{"compound": "CH2C adsorbed on Ir(111) precovered with 3.9 I per nm²", "system": "1.03 nm² cell", "method": "rev-vdW-DF2", "shortest C–Ir bond length between adsorbate and surface [Å]": 1.97, "C–C bond distance in the adsorbate [Å]": 1.42, "C-H bond length of the adsorbed species [Å]": 1.09}